Within r2SCAN, a (111) slab of Ra2Sn in Fm-3m (9.8 Å film) is found to have a γ_surf of 0.3 J/m2.
Within optB88-vdW, the (010) surface of La2RhSn4 in Amm2 (11.5 Å film) (remark: doubtful: it includes the strain energy of another functional's geometry) is found to have a γ_surf of 1.0 J/m2.
Within MACE-MPA-0 (machine-learned potential), the (10-11) surface of CaMg2P2O8 in P-3 (11.5 Å film) is found to have a γ_surf of 0.6 J/m2.
A (110) slab of Fe2Ir3Zn in P4/mmm (5.7 Å film) was studied in HSE06 (remark: doubtful: it includes the strain energy of another functional's geometry), where its γ_surf equals 2.4 J/m2.
A (11-20) slab of TaNb2VN4 in P3m1 (7.2 Å film) was studied in optPBE-vdW (remark: doubtful: it includes the strain energy of another functional's geometry), where its γ_surf equals 3.0 J/m2.
Within r2SCAN, the (101) surface of Ti3Nb2Ru5 in P4/mmm (9.0 Å film) is found to have a γ_surf of 2.9 J/m2.
A (100) slab of Ba2HgSb2 in Cmc21 (9.7 Å film) was studied in r2SCAN+SOC (remark: doubtful: it includes the strain energy of another functional's geometry), where its γ_surf equals 0.5 J/m2.
A (110) slab of TiW2Mn in F-43m (8.6 Å film) was studied in MACE-MPA-0 (machine-learned potential), where its γ_surf equals 2.7 J/m2.